* InGaZnO4 (amorphous, quench rate = 270 K/ps), Zn atom (bonded to 4 O; 2.45 Å from the defect) at interstitial H (charge -1; as a hydroxyl; nearest metals Ga at 2.3 Å, Ga at 2.3 Å, Zn at 2.4 Å, Zn at 2.5 Å and In at 3.2 Å): LAK on r2SCAN geometries (remark: such values missed their lab check; a learned potential made the glass; metals trap two of the electrons, and in HSE06 such forms are almost never as stable as charge +1; includes a lasting rearrangement of the glass) quadrupole coupling C_Q of ⁶⁷Zn 43.1 MHz